Calculated properties

According to DFT (r2SCAN), Mg3In2Si3O12 (Pnma, orthorhombic) has a volume of 12 Å³ per atom.
According to DFT (r2SCAN), K2SnCl3F (Cc) has a volume of 27 Å³ per atom.
At the DFT (r2SCAN) level, Ag7MnTiV7O8F32 (P1, triclinic) shows a volume of 13 Å³ per atom.
According to hybrid DFT (HSE06), Mg4(CN2)N2 (P2_12_12_1, orthorhombic) has a volume of 12 Å³ per atom.
At the DFT (r2SCAN) level, Pt3Sc2Te3 (Imm2, orthorhombic) shows a volume of 24 Å³ per atom.
According to DFT (r2SCAN), V2W10N13 (Pmm2, orthorhombic) has a volume of 11 Å³ per atom.
According to r²SCAN+rVV10, Cs5RbPtTe2 (Amm2, orthorhombic) has a volume of 45 Å³ per atom.
According to rev-vdW-DF2, Ta2CTe2 (P-3c1, trigonal) has a volume of 20 Å³ per atom.
At the DFT (r2SCAN) level, EuAl4 (I4/mmm) shows a volume of 21 Å³ per atom.
According to DFT (r2SCAN), MnAs3 (Im-3, cubic) has a volume of 21 Å³ per atom.
At the DFT (r2SCAN) level, Zr3Ta2N6 (R-3m, rhombohedral) shows a volume of 12 Å³ per atom.
According to DFT (r2SCAN), MnPd15AsS15 (P1, triclinic) has a volume of 18 Å³ per atom.